Within PBEsol, Th diffusion along the coincidence interface of Ir(111) with N-terminated WC-type TaN(0001) (16:13 coincidence cell, rotation angle 13.9°, TaN strained by 2.7% and 2.7%) (remark: the same calculation in r2SCAN missed its lab check; an idealized interface; may depend on the cell's width) is found to have an E_m of the Th–vacancy complex on Ir sites, ∥ [-101] of 5.34 eV, an E_m of the Th–vacancy complex on Ir sites, ∥ [1-21] of 5.34 eV and a thorium interstitial or interstitialcy migration barrier in the [-101] direction of 3.21 eV. Th lattice diffusion in face-centred cubic Ir was studied in RPBE (remark: the same calculation in r2SCAN missed its lab check), where its energy barrier for migration of the pair formed by Th on an Ir site and an Ir vacancy equals 2.35 eV.